Calculated properties

DFT-r2SCAN gives TlNa5F6 (C2/m, No. 12) a hole effective mass at 3° from [101] of 5.7 m0, a hole effective mass along the b axis of 7.9 m0 and a hole effective mass at 3° from [10−1] of 12 m0.